According to PBE, a substitutional cesium impurity at the potassium site in In<sub>4</sub>K [#139] (on 1 of 5 sublattice sites) has a density of states within about 0.4 eV of the Fermi level of 0.378 states/eV per atom.
At the PBE level, Li2MnO2 [P-3m1] shows a largest spin moment on one atom of 4.329 μB.
According to PBE, a (11-20) slab of Sr<sub>2</sub>NF [#166] (t<sub>film</sub> = 5.7 Å) has an ionization potential of 2.4 eV.
At the PBE0@PBE level, a (010) slab of Al<sub>2</sub>GaP<sub>3</sub> [#44] (t<sub>film</sub> = 5.8 Å) shows a calculated band gap of 1.9 eV.